According to rVV10, trigonal Zr3S4Se2 in P3m1 has a theoretical minimum direct band gap of 0.986 eV.
At the LAK level, monoclinic Mg2V2O7 in C2/m (remark: doubtful: it includes the strain energy of another functional's geometry) shows a formation energy of -2.84 eV atom⁻¹. In the lab, Mg2V2O7 (phase not stated) shows a formation enthalpy of -2836 kJ/mol (298 K).
According to HSE06, tetragonal Cu2CaGeTe4 in I-42m (-0.8% biaxial strain in the (100) plane) has a wavenumber of the lowest-lying optical phonon at the Brillouin zone centre (negative if imaginary) of 27.49 cm-1.
According to OFR2, orthorhombic RuCu5 in Cmmm has an electronic DOS in a window of about ±0.2 eV centered on the Fermi energy of 0.826 states/eV per atom.
According to HSE12s, Na4Au2PSb in Amm2 has a theoretical minimum direct band gap of 0.742 eV and a hole eff. mass (directional harmonic avg.) of 0.412 mₑ.
According to HSE03, hexagonal Fe3GaSi2 in P6/mmm (+1.6% biaxial strain in the (0001) plane, other dimensions held) has an electronic DOS in a window of about ±0.4 eV centered on the Fermi energy of 0.319 states/eV per atom, a highest spin magnetic moment among all atomic sites of 2.688 Bohr magnetons, an energy relative to the unstrained structure of 7.000 meV atom⁻¹ and a ⟨σ∥⟩ (tension positive) of 4.604 GPa.
At the r2SCAN level, orthorhombic Cu2SnS3 in Imm2 (remark: without LO-TO splitting) shows a highest-frequency Γ mode without LO–TO splitting of 350 cm-1.
According to r2SCAN, cubic SiC2N4 in Pn-3m has a V/N of 20.9 Å^3/atom.